First-principles data

Pt5NiGe2Si2 (space group Cm, #8) (-2% equibiaxial strain in (001)) was studied in SevenNet-l3i5 (machine-learned potential), where its V/N equals 15 Å³ per atom.